Task: estimate the r²SCAN+rVV10 result for a free-standing brookite TiO2 nanosheet with (010) faces and 7 cation layers (Miller indices referred to a 9.2 × 5.4 × 5.1 Å cell, clean surface) (remark: not checked against measurements; these methods wrongly put other TiO2 phases below rutile).
Answer: total energy minus that of the bulk rutile (P42/mnm) phase 252.8 meV per cation and E_rel of the parent bulk (ref. bulk rutile, P42/mnm) -15.8 meV per cation